First-principles data

- Si(100)-(2×1), with one H on each dimer atom, etch step (*Si)2(*SiH)SiH + H(g) → (*Si)(*SiH)SiH2 + *Si (H• breaking the Si-Si back bond; doped with As; As in place of a subsurface Si, two bonds from the site), 1.18 nm² cell: HSE06-D3(BJ)//r2SCAN+rVV10 (remark: a state is metallic, and so sensitive to the k-mesh; its electronic state is in doubt; its k-points omit Γ, so the gap may be too wide) calculated E_g of the thin slab before reaction, surface states included 0.00 eV
- pair of neutral Ga and Tl atoms in vacuum, lowest-energy electronic solution found, head-on encounter, energy as E_CM: scalar-relativistic r2SCAN (remark: not checked against measurements) closest-approach distance at 300 eV 0.924 angstrom, closest-approach distance at 1000 eV 0.681 angstrom, closest-approach distance at 3000 eV 0.502 angstrom
- Au, vacancy-mediated W diffusion on the Au sublattice, path: the lowest for long-range travel: RPBE (remark: the same calculation in PBEsol missed its lab check) ΔV_m (> 0 if the migration barrier rises under compression) 5.4 Å³, rate of change of the diffusion barrier with equibiaxial tensile strain in the (111) plane, lowest value over orientations -34 meV/%, strain derivative of the migration barrier for biaxial strain in the (111) plane (tensile positive), maximum over orientations -14 meV/%, smallest signed change in migration barrier per unit tensile strain over all orientations, uniaxial stress along [100] -66 meV/%, max. dE_m/dε over orientations (uniaxial stress ∥ [100], tensile ε > 0) 28 meV/%
- amorphous SiO2 film surface with an areal OH density of 4.1/nm², reaction [C4H10O3P]* + Mo(CO)6 → [C4H10O3P]Mo(CO)5* + CO at a full inhibitor layer of butylphosphonic acid (bound by BuPO3H2 + OH* → PC4H10O3* + H2O; 3.4 per nm²), less one molecule per cell,, 1.45 nm² of surface per supercell: r2SCAN+rVV10 (remark: not checked against measurements; one patch of a glass that a learned potential made; the slab has a lower form) final-state energy with products adsorbed, relative to reactants at infinite separation -0.09 eV
- Mo(110) clean surface, reaction ZnEt2 → ZnEt* + Et* (dissociative adsorption), slab model with a 1.12 nm² lateral cell: r2SCAN+rVV10 (remark: the saddle may be that of another motion) Bader charge of the reacting Mo atom at the transition state 0.23 e, Bader charge of the reacting Zn atom at the transition state 0.36 e, Bader charge of the reacting C atom at the transition state -0.38 e
- GaAs, As_i, in the q = +1 charge state: DFT-r2SCAN (remark: such values missed their lab check, which had only other elements; one k-point can split like atoms by about 0.3 eV) initial-state chemical shift of the gallium 2p binding energy for one atom 2.3 Å from the centre of the defect, referenced to the perfect lattice 0.23 eV, initial-state contribution to the Ga 2p XPS binding-energy shift from the pristine crystal, averaged over 2 atoms 3.0 Å from the defect centre 0.17 eV, initial-state chemical shift of the gallium 2p binding energy for one atom 3.2 Å from the centre of the defect, referenced to the perfect lattice 0.39 eV, initial-state contribution to the Ga 2p XPS binding-energy shift from the pristine crystal, averaged over 2 atoms 4.1 Å from the defect centre 0.16 eV, initial-state contribution to the Ga 2p XPS binding-energy shift from the pristine crystal, averaged over 2 atoms 4.2 Å from the defect centre 0.42 eV, initial-state chemical shift of the gallium 2p binding energy for one atom 5.0 Å from the centre of the defect, referenced to the perfect lattice 0.39 eV
- gaseous Os(tfac)2(CO)2, from the crystal with space group P-1, 2 formula units per primitive cell, hypothetical packing copied from the Ru analogue, an ordered model of a disordered crystal: rev-vdW-DF2 dipole moment 0.31 D, mean Os-C bond length 1.876 angstrom, mean Os-O bond length 2.075 angstrom
- amorphous In-Zn mixed oxide with a molar In-to-Zn ratio of 5:1, In atom (neighbours O at 2.02, 2.11, 2.20 and 2.22 Å; nearest metal Zn at 2.77 Å; 1.6 Å from the defect) with the most spin in its sphere at an O vacancy (charge +1; the missing O was bonded to 2 In and 1 Zn; nearest metals In at 1.6 Å, Zn at 2.1 Å, In at 2.5 Å, In at 2.6 Å and Zn at 2.7 Å): HSE06 on r2SCAN geometries (remark: a learned potential made the glass; it may ionize in a larger cell; this form is never the stable one in HSE06) s-orbital spin population in the atom's PAW sphere 0.070 electrons, n_p↑ − n_p↓ within the atomic PAW sphere 0.048 electrons, atomic d spin population ρ_d within the PAW radius 0.009 electrons